DFT results

Zn₅Se₃Te₂ (space group Imm2) by Stillinger-Weber (force field) → volume per atom 25.1 Å³/atom
NbTlO₄ (space group P2/c) by r²SCAN+D3(BJ) → low-frequency dielectric constant 25.2
Be4Se3O (space group Amm2) by DD-r²SCANH → theoretical band gap E_g 2.52 eV
IrAsO₄ (space group I4₁md) by hybrid DFT (HSE06) → maximum site-projected spin moment 0.000 μ_B